Simulation summary

With r²SCAN, from the optical spectrum, we obtain for CrB-type VB a plasma energy of the free electrons of 4.12 eV.
Calculations on Li3Sn (space group R-3m) with r²SCAN, from the optical spectrum yield a plasma energy of the free electrons of 3.57 eV.
With r²SCAN+rVV10, from the optical spectrum, we obtain for Cd₄Mg₄Ba (space group I4/mmm) a plasma energy of the free electrons of 5.54 eV.
With r²SCAN, from the optical spectrum, we obtain for WVP₂ (space group P6₃/mmc) a plasma energy of the free electrons of 3.97 eV.
Calculations on Cu₄Y₃Ge₄ (space group Immm) (wavelength: 300, thickness: 10) with PBEsol, from the optical spectrum yield a plasma energy of the free electrons of 3.15 eV.
With r²SCAN, from the optical spectrum, we obtain for NiSrSb (space group P6̄m2) (wavelength: 633, thickness: 10) a plasma energy of the free electrons of 4.12 eV.
With r²SCAN+rVV10, from the optical spectrum, we obtain for BiSb (space group Fm3̄m) a plasma energy of the free electrons of 5.61 eV.
With r²SCAN+rVV10, from the optical spectrum, we obtain for ScTiNCl2 (space group P3m1) a plasma energy of the free electrons of 1.64 eV.